Simulation summary

Within harmonic transition-state theory on RPBE//rev-vdW-DF2, the reaction CH3OH* → CH2OH* + H* on Ru(10-15) precovered with 2.2 TMM per nm² (1.35 nm² cell, tmm: trimethylenemethane) (remark: the layer has a lower arrangement that the search missed; the barrier may be far too high, as the path may not begin at the reactant's lowest pose; counts from the reactant's rearranged layer; the top may be too high, as its layer is in a higher form than the reactant's; the search may have missed a lower arrangement of the layer; any barrier to entering the layer is left out) is found to have a log10 of the reaction probability per collision from the gas (300 °C, if the layer doesn't block it) of -7.8.
the reaction Ir(MeCp)(cod)* → Ir(MeCp)* + cod* on Ir(111) precovered with 3.7 NH per nm² (1.61 nm² cell, cod: 1,5-cyclooctadiene) was studied in harmonic transition-state theory on RPBE//rev-vdW-DF2 (remark: the layer has a lower arrangement that the search missed; the layer rearranges into a higher form than its reference, and a lower one may exist; the search may have missed a lower arrangement of the layer; the path may rise further; only an estimate, as no saddle converged; may be too fast, as any rise to the separated fragments isn't counted), where its log10 of the reaction probability per collision from the gas (300 °C, if the layer doesn't block it) equals -29.3.
Within harmonic transition-state theory on RPBE//rev-vdW-DF2, bond cleavage in HCHO* to yield CH2* and O* on Mo(110) with an acetylacetonate adlayer of 2.3 ligands nm⁻² (1.75 nm² cell, acac: acetylacetonate) (remark: the layer has a lower arrangement that the search missed; any barrier to entering the layer is left out) is found to have a log10 of the reaction probability per collision from the gas (300 °C, if the layer doesn't block it) of -2.3.
Within harmonic transition-state theory on optB88-vdW//rev-vdW-DF2, the reaction Ni(Me-amd)2* → Ni(Me-amd)* + Me-amd* on Al/Ni-terminated NiAl(110) precovered with 12.2 Al per nm² (1.64 nm² cell, Me-amd: N,N'-dimethylacetamidinate) (remark: the same calculation in rev-vdW-DF2 missed its lab check on clean surfaces' barriers; the barrier may be far too high, as the top wasn't joined to the reactant; no saddle, as the path falls straight to the products; may be too fast, as any rise to the separated fragments isn't counted; further bonds break past the saddle) is found to have a log10 of the reaction probability per collision from the gas (300 °C) of 0.0.
Within harmonic transition-state theory on optB88-vdW//rev-vdW-DF2, the step Rh(acac)3* → Rh(CH3C(O)CHC(CH2)O)(acac)2* + H* on the (211) face of rhodium precovered by 5.6 O atoms per nm² (1.78 nm² cell, acac: acetylacetonate) (remark: the same calculation in rev-vdW-DF2 missed its lab check on clean surfaces' barriers; any barrier to entering the layer is left out; may be too fast, as any rise to the separated fragments isn't counted) is found to have a log10 of the reaction probability per collision from the gas (300 °C, if the layer doesn't block it) of 0.0.
the reaction Pt(CH2CHCH2)2* → Pt(CH2CHCH2)(CH2CHCH)* + H* on Si-terminated PtSi(011) (axes b < a < c) precovered with 3.8 CH3 per nm² (periodic surface cell of 1.58 square nanometres) was studied in harmonic transition-state theory on rev-vdW-DF2 (remark: this method missed its lab check on clean surfaces' barriers; the barrier may be too high, as the path starts above the reactants' lowest state; the layer rearranges into a higher form than its reference, and a lower one may exist; the barrier may be too low, as DFT didn't follow the whole path; may be too fast, as any rise to the separated fragments isn't counted), where its log10 of the reaction probability per collision from the gas (300 °C, if the layer doesn't block it) equals 0.0.
NbI5* dissociation into NbI4* and I* on Si-terminated NbSi2(10-12) with 7.8 preadsorbed Cl atoms per nm² (periodic surface cell of 1.53 square nanometres) was studied in harmonic transition-state theory on r2SCAN+rVV10//rev-vdW-DF2 (remark: the same calculation in rev-vdW-DF2 missed its lab check on clean surfaces' barriers; the layer has a lower arrangement that the search missed; the surface itself rearranges; counts from the reactant's rearranged layer; the top may be too high, as its layer is in a higher form than the reactant's; any barrier to entering the layer is left out; no saddle, as the path falls straight to the products; may be too fast, as any rise to the separated fragments isn't counted), where its log10 of the reaction probability per collision from the gas (300 °C, if the layer doesn't block it) equals -0.1.
Within harmonic transition-state theory on optB88-vdW//rev-vdW-DF2, the reaction SiH2I2* → SiHI2* + H* on Si-terminated TaSi2(10-12) precovered with 3.9 N(CH3)2 per nm² (1.53 nm² cell) (remark: the same calculation in rev-vdW-DF2 missed its lab check on clean surfaces' barriers; the layer rearranges into a higher form than its reference, and a lower one may exist; the barrier may be far too high, as the top wasn't joined to the reactant; any barrier to entering the layer is left out; no saddle, as the path falls straight to the products) is found to have a log10 of the reaction probability per collision from the gas (300 °C, if the layer doesn't block it) of -6.5.